DFT results

Formula & Space group & Method & Result \\
\hline
magnesium cobalt silicide (MgCo$_3$Si$_7$) & #167 & DFT-r2SCAN & plasma frequency 2.95 eV; rms Fermi velocity 3.97 ×10⁵ m/s; resistivity times mean free path 23.3 ×10⁻¹⁶ Ω m²; lowest plasma frequency 2.56 eV; highest plasma frequency 3.12 eV; resistivity times mean free path along best axis 20.6 ×10⁻¹⁶ Ω m² \\
intermetallic Au$_3$GaSn$_2$ & #139 & DFT-r2SCAN & plasma frequency 9.05 eV; rms Fermi velocity 13.2 ×10⁵ m/s; resistivity times mean free path 8.32 ×10⁻¹⁶ Ω m²; lowest plasma frequency 8.85 eV; highest plasma frequency 9.44 eV; resistivity times mean free path along best axis 7.80 ×10⁻¹⁶ Ω m² \\
strontium nickel arsenide (SrNi$_2$As$_2$) & #129 & DFT-r2SCAN & plasma frequency 3.79 eV; rms Fermi velocity 3.77 ×10⁵ m/s; resistivity times mean free path 14.7 ×10⁻¹⁶ Ω m²; lowest plasma frequency 2.43 eV; highest plasma frequency 4.31 eV; resistivity times mean free path along best axis 11.4 ×10⁻¹⁶ Ω m² \\
MnPd14Zn & Amm2 & DFT-r2SCAN & plasma frequency 4.37 eV; rms Fermi velocity 3.20 ×10⁵ m/s; resistivity times mean free path 10.5 ×10⁻¹⁶ Ω m²; lowest plasma frequency 3.29 eV; highest plasma frequency 5.04 eV; resistivity times mean free path along best axis 7.90 ×10⁻¹⁶ Ω m² \\
intermetallic Pd$_4$Zn$_3$In & #166 & DFT-r2SCAN & plasma frequency 7.09 eV; rms Fermi velocity 8.82 ×10⁵ m/s; resistivity times mean free path 8.94 ×10⁻¹⁶ Ω m²; lowest plasma frequency 6.99 eV; highest plasma frequency 7.14 eV; resistivity times mean free path along best axis 8.85 ×10⁻¹⁶ Ω m² \\
intermetallic HfZrRh & #63 & DFT-r2SCAN & plasma frequency 3.88 eV; rms Fermi velocity 4.00 ×10⁵ m/s; resistivity times mean free path 14.2 ×10⁻¹⁶ Ω m²; lowest plasma frequency 3.30 eV; highest plasma frequency 4.44 eV; resistivity times mean free path along best axis 11.6 ×10⁻¹⁶ Ω m² \\
intermetallic ScCu$_4$Al & #216 & DFT-r2SCAN & plasma frequency 1.83 eV; rms Fermi velocity 3.93 ×10⁵ m/s; resistivity times mean free path 70.3 ×10⁻¹⁶ Ω m² \\
manganese iron zinc carbide (MnFe$_2$ZnC) & #123 & DFT-r2SCAN & plasma frequency 2.04 eV; rms Fermi velocity 1.94 ×10⁵ m/s; resistivity times mean free path 25.3 ×10⁻¹⁶ Ω m²; lowest plasma frequency 1.84 eV; highest plasma frequency 2.39 eV; resistivity times mean free path along best axis 19.9 ×10⁻¹⁶ Ω m² \\